isolated Al⁰–Kr⁰ atom pair, lowest-energy state found, ratio of the interatomic potential to the unscreened nuclear repulsion | scalar-relativistic r2SCAN (remark: not checked against measurements) | Coulomb screening function at an internuclear distance of 1.1 Å: 0.0113 | Coulomb screening function at an internuclear distance of 1.2 Å: 0.00863 | Coulomb screening function at an internuclear distance of 1.3 Å: 0.00652 | Coulomb screening function at an internuclear distance of 1.4 Å: 0.00488 | Coulomb screening function at an internuclear distance of 1.5 Å: 0.00362 | Coulomb screening function at an internuclear distance of 1.6 Å: 0.00269
isolated P⁰–Cr⁰ atom pair, lowest-energy state found, ratio of the interatomic potential to the unscreened nuclear repulsion | scalar-relativistic r2SCAN (remark: not checked against measurements) | Coulomb screening function at an internuclear distance of 1.8 Å: -0.000377 | Coulomb screening function at an internuclear distance of 2 Å: -0.000815
isolated Mn⁰–Tl⁰ atom pair, lowest-energy state found, ratio of the interatomic potential to the unscreened nuclear repulsion | scalar-relativistic r2SCAN (remark: not checked against measurements; lacks spin-orbit coupling, which matters here) | Coulomb screening function at an internuclear distance of 1 Å: 0.00625 | Coulomb screening function at an internuclear distance of 1.1 Å: 0.00453 | Coulomb screening function at an internuclear distance of 1.2 Å: 0.00330 | Coulomb screening function at an internuclear distance of 1.3 Å: 0.00241 | Coulomb screening function at an internuclear distance of 1.4 Å: 0.00174 | Coulomb screening function at an internuclear distance of 1.5 Å: 0.00124
isolated N⁰–Sc⁰ atom pair, lowest-energy state found, ratio of the interatomic potential to the unscreened nuclear repulsion | scalar-relativistic r2SCAN (remark: not checked against measurements) | Coulomb screening function at an internuclear distance of 0.35 Å: 0.156 | Coulomb screening function at an internuclear distance of 0.4 Å: 0.129 | Coulomb screening function at an internuclear distance of 0.45 Å: 0.109 | Coulomb screening function at an internuclear distance of 0.6 Å: 0.0610 | Coulomb screening function at an internuclear distance of 0.7 Å: 0.0391 | Coulomb screening function at an internuclear distance of 0.8 Å: 0.0245
isolated K⁰–Nb⁰ atom pair, lowest-energy state found, ratio of the interatomic potential to the unscreened nuclear repulsion | scalar-relativistic r2SCAN (remark: not checked against measurements) | Coulomb screening function at an internuclear distance of 0.25 Å: 0.186 | Coulomb screening function at an internuclear distance of 0.3 Å: 0.148 | Coulomb screening function at an internuclear distance of 0.35 Å: 0.120 | Coulomb screening function at an internuclear distance of 0.4 Å: 0.0954 | Coulomb screening function at an internuclear distance of 0.45 Å: 0.0764 | Coulomb screening function at an internuclear distance of 0.5 Å: 0.0625
isolated Ba⁰–Ta⁰ atom pair, lowest-energy state found, ratio of the interatomic potential to the unscreened nuclear repulsion | scalar-relativistic r2SCAN (remark: not checked against measurements; lacks spin-orbit coupling, which matters here) | Coulomb screening function at an internuclear distance of 2 Å: 0.000103 | Coulomb screening function at an internuclear distance of 2.2 Å: 1.73e-06 | Coulomb screening function at an internuclear distance of 2.4 Å: -4.84e-05 | Coulomb screening function at an internuclear distance of 2.6 Å: -7.51e-05
isolated In⁰–Sn⁰ atom pair, lowest-energy state found, ratio of the interatomic potential to the unscreened nuclear repulsion | scalar-relativistic r2SCAN (remark: not checked against measurements) | Coulomb screening function at an internuclear distance of 0.35 Å: 0.0910 | Coulomb screening function at an internuclear distance of 0.4 Å: 0.0722 | Coulomb screening function at an internuclear distance of 0.45 Å: 0.0590 | Coulomb screening function at an internuclear distance of 0.5 Å: 0.0489 | Coulomb screening function at an internuclear distance of 0.6 Å: 0.0334 | Coulomb screening function at an internuclear distance of 0.7 Å: 0.0225
an isolated pair of neutral Ti and Zr atoms, lowest electronic state found, the interaction energy over the bare nuclei's repulsion | scalar-relativistic r2SCAN (remark: not checked against measurements; r2SCAN's free Ti atom has a configuration that isn't the lowest in CCSD(T); r2SCAN's free Zr atom has a configuration that isn't the lowest in CCSD(T)) | Coulomb screening function at an internuclear distance of 1.5 Å: 0.000892 | Coulomb screening function at an internuclear distance of 1.6 Å: 0.000395 | Coulomb screening function at an internuclear distance of 1.8 Å: -0.000123 | Coulomb screening function at an internuclear distance of 2 Å: -0.000315
an isolated pair of neutral Ru and Xe atoms, lowest electronic state found, the interaction energy over the bare nuclei's repulsion | scalar-relativistic r2SCAN (remark: not checked against measurements) | Coulomb screening function at an internuclear distance of 0.35 Å: 0.0913 | Coulomb screening function at an internuclear distance of 0.4 Å: 0.0721 | Coulomb screening function at an internuclear distance of 0.45 Å: 0.0586 | Coulomb screening function at an internuclear distance of 0.5 Å: 0.0484 | Coulomb screening function at an internuclear distance of 0.6 Å: 0.0332 | Coulomb screening function at an internuclear distance of 0.7 Å: 0.0224
isolated Kr⁰–Te⁰ atom pair, lowest-energy state found, ratio of the interatomic potential to the unscreened nuclear repulsion | scalar-relativistic r2SCAN (remark: not checked against measurements) | Coulomb screening function at an internuclear distance of 0.3 Å: 0.122 | Coulomb screening function at an internuclear distance of 0.35 Å: 0.0975 | Coulomb screening function at an internuclear distance of 0.4 Å: 0.0776 | Coulomb screening function at an internuclear distance of 0.45 Å: 0.0618 | Coulomb screening function at an internuclear distance of 0.5 Å: 0.0503 | Coulomb screening function at an internuclear distance of 0.6 Å: 0.0348
an isolated pair of neutral Ga and Sb atoms, lowest electronic state found, the interaction energy over the bare nuclei's repulsion | scalar-relativistic r2SCAN (remark: not checked against measurements) | Coulomb screening function at an internuclear distance of 2.2 Å: -0.000110 | Coulomb screening function at an internuclear distance of 2.4 Å: -0.000177
isolated Si⁰–Cl⁰ atom pair, lowest-energy state found, ratio of the interatomic potential to the unscreened nuclear repulsion | scalar-relativistic r2SCAN (remark: not checked against measurements) | Coulomb screening function at an internuclear distance of 1.5 Å: 0.00112 | Coulomb screening function at an internuclear distance of 1.6 Å: -0.000273 | Coulomb screening function at an internuclear distance of 1.8 Å: -0.00190
isolated system of two neutral nitrogen atoms, lowest-energy state found, ratio of the interatomic potential to the unscreened nuclear repulsion | scalar-relativistic r2SCAN (remark: not checked against measurements) | Coulomb screening function at an internuclear distance of 0.25 Å: 0.270 | Coulomb screening function at an internuclear distance of 0.3 Å: 0.221 | Coulomb screening function at an internuclear distance of 0.35 Å: 0.186 | Coulomb screening function at an internuclear distance of 0.4 Å: 0.155 | Coulomb screening function at an internuclear distance of 0.45 Å: 0.126 | Coulomb screening function at an internuclear distance of 0.5 Å: 0.0982
an isolated pair of neutral Xe and W atoms, lowest electronic state found, the interaction energy over the bare nuclei's repulsion | scalar-relativistic r2SCAN (remark: not checked against measurements; lacks spin-orbit coupling, which matters here) | Coulomb screening function at an internuclear distance of 1.2 Å: 0.00294 | Coulomb screening function at an internuclear distance of 1.3 Å: 0.00218 | Coulomb screening function at an internuclear distance of 1.4 Å: 0.00160 | Coulomb screening function at an internuclear distance of 1.5 Å: 0.00117 | Coulomb screening function at an internuclear distance of 1.6 Å: 0.000846 | Coulomb screening function at an internuclear distance of 1.8 Å: 0.000441
isolated Y⁰–Lu⁰ atom pair, lowest-energy state found, ratio of the interatomic potential to the unscreened nuclear repulsion | scalar-relativistic r2SCAN (remark: not checked against measurements) | Coulomb screening function at an internuclear distance of 0.35 Å: 0.0823 | Coulomb screening function at an internuclear distance of 0.4 Å: 0.0643 | Coulomb screening function at an internuclear distance of 0.45 Å: 0.0510 | Coulomb screening function at an internuclear distance of 0.5 Å: 0.0405 | Coulomb screening function at an internuclear distance of 0.6 Å: 0.0253 | Coulomb screening function at an internuclear distance of 0.7 Å: 0.0166
isolated Ar⁰–Tl⁰ atom pair, lowest-energy state found, ratio of the interatomic potential to the unscreened nuclear repulsion | scalar-relativistic r2SCAN (remark: not checked against measurements; lacks spin-orbit coupling, which matters here) | Coulomb screening function at an internuclear distance of 2.8 Å: 2.75e-05 | Coulomb screening function at an internuclear distance of 3 Å: 9.29e-06 | Coulomb screening function at an internuclear distance of 3.25 Å: -9.04e-07
isolated Co⁰–Sn⁰ atom pair, lowest-energy state found, ratio of the interatomic potential to the unscreened nuclear repulsion | scalar-relativistic r2SCAN (remark: not checked against measurements; r2SCAN's free Co atom has a configuration that isn't the lowest in CCSD(T)) | Coulomb screening function at an internuclear distance of 1 Å: 0.00798 | Coulomb screening function at an internuclear distance of 1.1 Å: 0.00558 | Coulomb screening function at an internuclear distance of 1.2 Å: 0.00386 | Coulomb screening function at an internuclear distance of 1.3 Å: 0.00264 | Coulomb screening function at an internuclear distance of 1.4 Å: 0.00178 | Coulomb screening function at an internuclear distance of 1.5 Å: 0.00118
isolated Ar⁰–Hg⁰ atom pair, lowest-energy state found, ratio of the interatomic potential to the unscreened nuclear repulsion | scalar-relativistic r2SCAN (remark: not checked against measurements) | Coulomb screening function at an internuclear distance of 2.2 Å: 0.000249 | Coulomb screening function at an internuclear distance of 2.4 Å: 0.000143 | Coulomb screening function at an internuclear distance of 2.6 Å: 8.06e-05 | Coulomb screening function at an internuclear distance of 2.8 Å: 4.33e-05 | Coulomb screening function at an internuclear distance of 3 Å: 2.16e-05 | Coulomb screening function at an internuclear distance of 3.25 Å: 7.37e-06
isolated Ca⁰–Ni⁰ atom pair, lowest-energy state found, ratio of the interatomic potential to the unscreened nuclear repulsion | scalar-relativistic r2SCAN (remark: not checked against measurements) | Coulomb screening function at an internuclear distance of 0.5 Å: 0.0649 | Coulomb screening function at an internuclear distance of 0.6 Å: 0.0405 | Coulomb screening function at an internuclear distance of 0.7 Å: 0.0255 | Coulomb screening function at an internuclear distance of 0.8 Å: 0.0167 | Coulomb screening function at an internuclear distance of 0.9 Å: 0.0112 | Coulomb screening function at an internuclear distance of 1 Å: 0.00757
an isolated pair of neutral Xe and Ta atoms, lowest electronic state found, the interaction energy over the bare nuclei's repulsion | scalar-relativistic r2SCAN (remark: not checked against measurements) | Coulomb screening function at an internuclear distance of 0.9 Å: 0.00771 | Coulomb screening function at an internuclear distance of 1 Å: 0.00554 | Coulomb screening function at an internuclear distance of 1.1 Å: 0.00402
isolated Co⁰–Y⁰ atom pair, lowest-energy state found, ratio of the interatomic potential to the unscreened nuclear repulsion | scalar-relativistic r2SCAN (remark: not checked against measurements; r2SCAN's free Co atom has a configuration that isn't the lowest in CCSD(T)) | Coulomb screening function at an internuclear distance of 1.5 Å: 0.000315 | Coulomb screening function at an internuclear distance of 1.6 Å: 1.5e-05 | Coulomb screening function at an internuclear distance of 1.8 Å: -0.000267 | Coulomb screening function at an internuclear distance of 2 Å: -0.000328
isolated Al⁰–Pt⁰ atom pair, lowest-energy state found, ratio of the interatomic potential to the unscreened nuclear repulsion | scalar-relativistic r2SCAN (remark: not checked against measurements; lacks spin-orbit coupling, which matters here) | Coulomb screening function at an internuclear distance of 1.5 Å: 0.000771 | Coulomb screening function at an internuclear distance of 1.6 Å: 0.000297 | Coulomb screening function at an internuclear distance of 1.8 Å: -0.000283 | Coulomb screening function at an internuclear distance of 2 Å: -0.000555
isolated As⁰–Zr⁰ atom pair, lowest-energy state found, ratio of the interatomic potential to the unscreened nuclear repulsion | scalar-relativistic r2SCAN (remark: not checked against measurements) | Coulomb screening function at an internuclear distance of 0.3 Å: 0.133 | Coulomb screening function at an internuclear distance of 0.35 Å: 0.104 | Coulomb screening function at an internuclear distance of 0.4 Å: 0.0825 | Coulomb screening function at an internuclear distance of 0.45 Å: 0.0666 | Coulomb screening function at an internuclear distance of 0.5 Å: 0.0549 | Coulomb screening function at an internuclear distance of 0.6 Å: 0.0352
isolated Be⁰–F⁰ atom pair, lowest-energy state found, ratio of the interatomic potential to the unscreened nuclear repulsion | scalar-relativistic r2SCAN (remark: not checked against measurements) | Coulomb screening function at an internuclear distance of 0.05 Å: 0.728 | Coulomb screening function at an internuclear distance of 0.07 Å: 0.654 | Coulomb screening function at an internuclear distance of 0.1 Å: 0.565 | Coulomb screening function at an internuclear distance of 0.125 Å: 0.501 | Coulomb screening function at an internuclear distance of 0.15 Å: 0.443 | Coulomb screening function at an internuclear distance of 0.2 Å: 0.347
isolated He⁰–Se⁰ atom pair, lowest-energy state found, ratio of the interatomic potential to the unscreened nuclear repulsion | scalar-relativistic r2SCAN (remark: not checked against measurements) | Coulomb screening function at an internuclear distance of 1.3 Å: 0.00461 | Coulomb screening function at an internuclear distance of 1.4 Å: 0.00377 | Coulomb screening function at an internuclear distance of 1.5 Å: 0.00332 | Coulomb screening function at an internuclear distance of 1.6 Å: 0.00312 | Coulomb screening function at an internuclear distance of 1.8 Å: 0.00256 | Coulomb screening function at an internuclear distance of 2 Å: 0.00150
isolated As⁰–Nb⁰ atom pair, lowest-energy state found, ratio of the interatomic potential to the unscreened nuclear repulsion | scalar-relativistic r2SCAN (remark: not checked against measurements) | Coulomb screening function at an internuclear distance of 2.2 Å: -0.000362
isolated Be⁰–Br⁰ atom pair, lowest-energy state found, ratio of the interatomic potential to the unscreened nuclear repulsion | scalar-relativistic r2SCAN (remark: not checked against measurements) | Coulomb screening function at an internuclear distance of 0.1 Å: 0.484 | Coulomb screening function at an internuclear distance of 0.125 Å: 0.419 | Coulomb screening function at an internuclear distance of 0.15 Å: 0.363 | Coulomb screening function at an internuclear distance of 0.2 Å: 0.277 | Coulomb screening function at an internuclear distance of 0.25 Å: 0.218 | Coulomb screening function at an internuclear distance of 0.3 Å: 0.178
isolated He⁰–Ga⁰ atom pair, lowest-energy state found, ratio of the interatomic potential to the unscreened nuclear repulsion | scalar-relativistic r2SCAN (remark: not checked against measurements) | Coulomb screening function at an internuclear distance of 1.3 Å: 0.00566 | Coulomb screening function at an internuclear distance of 1.4 Å: 0.00428 | Coulomb screening function at an internuclear distance of 1.5 Å: 0.00328 | Coulomb screening function at an internuclear distance of 1.6 Å: 0.00253 | Coulomb screening function at an internuclear distance of 1.8 Å: 0.00153 | Coulomb screening function at an internuclear distance of 2 Å: 0.000925
isolated Li⁰–Ca⁰ atom pair, lowest-energy state found, ratio of the interatomic potential to the unscreened nuclear repulsion | scalar-relativistic r2SCAN (remark: not checked against measurements) | Coulomb screening function at an internuclear distance of 2.2 Å: 0.00213 | Coulomb screening function at an internuclear distance of 2.4 Å: 0.00117 | Coulomb screening function at an internuclear distance of 2.6 Å: 0.000411 | Coulomb screening function at an internuclear distance of 2.8 Å: -0.000593 | Coulomb screening function at an internuclear distance of 3 Å: -0.00126
isolated Ca⁰–Tc⁰ atom pair, lowest-energy state found, ratio of the interatomic potential to the unscreened nuclear repulsion | scalar-relativistic r2SCAN (remark: not checked against measurements; r2SCAN's free Tc atom has a configuration that isn't the lowest in CCSD(T)) | Coulomb screening function at an internuclear distance of 1.5 Å: 0.00115 | Coulomb screening function at an internuclear distance of 1.6 Å: 0.000671 | Coulomb screening function at an internuclear distance of 1.8 Å: 0.000178 | Coulomb screening function at an internuclear distance of 2 Å: -6.99e-05 | Coulomb screening function at an internuclear distance of 2.2 Å: -0.000194
isolated Ti⁰–Nb⁰ atom pair, lowest-energy state found, ratio of the interatomic potential to the unscreened nuclear repulsion | scalar-relativistic r2SCAN (remark: not checked against measurements) | Coulomb screening function at an internuclear distance of 0.25 Å: 0.181 | Coulomb screening function at an internuclear distance of 0.3 Å: 0.144 | Coulomb screening function at an internuclear distance of 0.35 Å: 0.114 | Coulomb screening function at an internuclear distance of 0.4 Å: 0.0900 | Coulomb screening function at an internuclear distance of 0.45 Å: 0.0726 | Coulomb screening function at an internuclear distance of 0.5 Å: 0.0594
isolated Si⁰–Pd⁰ atom pair, lowest-energy state found, ratio of the interatomic potential to the unscreened nuclear repulsion | scalar-relativistic r2SCAN (remark: not checked against measurements) | Coulomb screening function at an internuclear distance of 0.5 Å: 0.0648 | Coulomb screening function at an internuclear distance of 0.6 Å: 0.0444 | Coulomb screening function at an internuclear distance of 0.7 Å: 0.0315 | Coulomb screening function at an internuclear distance of 0.8 Å: 0.0225 | Coulomb screening function at an internuclear distance of 0.9 Å: 0.0157 | Coulomb screening function at an internuclear distance of 1 Å: 0.0105